DFT results

spinel Y₂CdS₄ by r2SCAN+rVV10 → maximum phonon frequency 348 cm⁻¹, ωLO,max at Γ 345 cm⁻¹, ⟨ωph⟩ 190 cm⁻¹, equivalent Debye temperature for the first phonon frequency moment 364 K, widest gap in the phonon density of states 10 cm⁻¹, vibrational zero-point energy 35.3 meV/atom
albite NaAlSi₃O₈ by r2SCAN meta-GGA → maximum phonon frequency 1227 cm⁻¹, ωLO,max at Γ 1227 cm⁻¹, ⟨ωph⟩ 513 cm⁻¹, equivalent Debye temperature for the first phonon frequency moment 985 K, widest gap in the phonon density of states 158 cm⁻¹, vibrational zero-point energy 95.5 meV/atom